| Compound | Space group | System | Method | Remark | Result |
|---|---|---|---|---|---|
| C | Fd-3m | Ag on C's site, net spin 2 μB at charge +1 and 3 μB at charge 0 | r²SCAN | the spin is unsure; such values missed their lab check | PL FWHM (0 K, electron capture, initial charge +1) 0.16 eV; photoluminescence linewidth at 0 K for recombination of a valence-band hole with the defect in charge state 0 0.17 eV |
| diamond cubic Si | Fd-3m | C on Si's site next to interstitial Fe, net spin 3 μB at charge +1 and 2 μB at charge 0, in a metastable form at charge +1 | HISS | the pair isn't bound at some charges; such values missed their lab check | PL FWHM (0 K, electron capture, initial charge +1) 0.14 eV; photoluminescence linewidth at 0 K for recombination of a valence-band hole with the defect in charge state 0 0.15 eV |
| alpha-aluminium oxide | #167 | Mg on the Al site next to an O monovacancy (MgAl–VO), total magnetization (μB): 0 for q = +1, 1 for q = 0 | r²SCAN | such values missed their lab check | PL FWHM (0 K, electron capture, initial charge +1) 0.76 eV; photoluminescence linewidth at 0 K for recombination of a valence-band hole with the defect in charge state 0 0.75 eV |
| wurtzite GaN | P63mc | Fe on Ga's site next to a vacancy of N, net spin 4 μB at charge 0 and 3 μB at charge -1 | r²SCAN | such values missed their lab check | photoluminescence linewidth at 0 K for recombination of a valence-band hole with the defect in charge state -1 0.39 eV |
| 4H-SiC | P63mc | Be on Si's site next to Mg on Si's site, on the hexagonal site of Si and the hexagonal site of Si, net spin 2 μB at charge 0 and 1 μB at charge -1, in a metastable form at charge -1 | DD-r²SCAN | the spin is unsure; such values missed their lab check | photoluminescence linewidth at 0 K for recombination of a valence-band hole with the defect in charge state -1 0.35 eV |
| baddeleyite-type hafnium dioxide | - | H interstitial next to an O interstitial (Hᵢ–Oᵢ), total magnetization (μB): 1 for q = 0, 0 for q = -1 | HISS | one charge is never the lowest (negative U); such values missed their lab check | PL FWHM (0 K, electron capture, initial charge 0) 0.65 eV |
| bixbyite In2O3 | Ia-3 | Re on In's site, on the In site with 6 O neighbours at a mean 2.19 Å, net spin 0 μB at charge +4 and 1 μB at charge +3 | HSE | such values missed their lab check | PL FWHM (0 K, electron capture, initial charge +4) 0.47 eV |
| monoclinic ZrO2 | P21/c | C on O's site, on the O site with 3 Zr neighbours at a mean 2.09 Å, net spin 2 μB at charge +2 and 1 μB at charge +1, in a metastable form at charge +2 | HSE | one charge is never the lowest (negative U); the host also self-traps holes; such values missed their lab check | photoluminescence linewidth at 0 K for recombination of a valence-band hole with the defect in charge state +1 0.53 eV |
| gallium(III) arsenide | - | Au on the Ga site (AuGa), total magnetization (μB): 2 for q = 0, 1 for q = -1 | HISS | the spin is unsure; such values missed their lab check | PL FWHM (0 K, electron capture, initial charge 0) 0.10 eV; photoluminescence linewidth at 0 K for recombination of a valence-band hole with the defect in charge state -1 0.10 eV |
| ordered Hf₀.₅Zr₀.₅O₂ | #7 | N on the O site (NO), O site, CN = 2 Hf + 2 Zr, ⟨d⟩ = 2.19 Å, M = 1 μB (q = 0) and 0 μB (q = -1), metastable geometry for q = 0 | HSE | one charge is never the lowest (negative U); such values missed their lab check | PL FWHM (0 K, electron capture, initial charge 0) 0.54 eV |
| rutile GeO2 | P42/mnm | Ag on Ge's site, net spin 0 μB at charge +1 and 1 μB at charge 0, in a metastable form at charge +1 | DD-r²SCAN | such values missed their lab check | PL FWHM (0 K, electron capture, initial charge +1) 0.65 eV |
| magnesia | - | Nb on the Mg site (NbMg), total magnetization (μB): 0 for q = +3, 1 for q = +2 | DD-r²SCAN | such values missed their lab check | photoluminescence linewidth at 0 K for recombination of a valence-band hole with the defect in charge state +2 0.76 eV |
| β-trisilicon tetranitride | - | H interstitial next to a H interstitial (Hᵢ–Hᵢ), spin magnetic moments of 1 and 0 μB in charge states -1 and -2, respectively, metastable in charge state -1 | r²SCAN | one charge is never the lowest (negative U); the pair isn't bound at some charges; such values missed their lab check | PL FWHM (0 K, electron capture, initial charge -1) 0.89 eV; photoluminescence linewidth at 0 K for recombination of a valence-band hole with the defect in charge state -2 0.53 eV |
| gallium(III) phosphide | - | Pd on the Ga site (PdGa), total magnetization (μB): 2 for q = -1, 1 for q = -2 | r²SCAN | the spin is unsure; such values missed their lab check | PL FWHM (0 K, electron capture, initial charge -1) 0.13 eV; photoluminescence linewidth at 0 K for recombination of a valence-band hole with the defect in charge state -2 0.14 eV |
| β-gallia | - | Ti on the Ga site next to an O monovacancy (TiGa–VO), mean bond lengths 2.00 Å to the 6 O neighbours of the Ga site and 2.01 Å to the 4 Ga neighbours of the O site, net magnetization 0 μB at charge +3 and 1 μB at charge +2 | HSE | one charge is never the lowest (negative U); the pair isn't bound at some charges; the host also self-traps holes; such values missed their lab check | photoluminescence linewidth at 0 K for recombination of a valence-band hole with the defect in charge state +2 0.57 eV |
| alpha-quartz silicon dioxide | - | B interstitial (Bᵢ), spin magnetic moments of 0 and 1 μB in charge states -1 and -2, respectively, metastable in charge state -2 | HSE | such values missed their lab check | photoluminescence linewidth at 0 K for recombination of a valence-band hole with the defect in charge state -2 0.60 eV |